At the r2SCAN level, tetragonal Y5GeAs4 (#87) shows a unscreened plasma energy of free electrons of 2.85 eV, a least unscreened plasma energy over polarisations of 2.62 eV, a lowest plasmon of 16.09 eV, a sunlight absorbed by an opaque piece of 61 %, a daylight through a 10 nm film of 48 % and a width of hyperbolic range of 0.00 eV.
According to r2SCAN, tetragonal Ir4MgCa2Ge3 (#115) has a unscreened plasma energy of free electrons of 3.65 eV, a least unscreened plasma energy over polarisations of 3.50 eV, a lowest plasmon of 17.24 eV, a sunlight absorbed by an opaque piece of 44 %, a daylight through a 10 nm film of 24 % and a width of hyperbolic range of 0.00 eV.